Calculated properties

With r2SCAN+D3(BJ), we obtain for SbP3O4F4 (P1) (remark: without LO-TO splitting) a highest Γ-point phonon frequency of 1003 cm-1.